crystal  system  method  bond length from Fe to the ligand's sulfuryl O [Å]  shortest bond length from Fe to water [Å]  longest bond length from Fe to water [Å]
[Fe(H2NSO3)(H2O)5]²⁺ in aqueous solution  octahedral, sextet, ligand bound by 1 sulfuryl O; ligand, in any protonation state: sulfamate  B3LYP-D4/C-PCM with no outer waters  1.964  2.049  2.056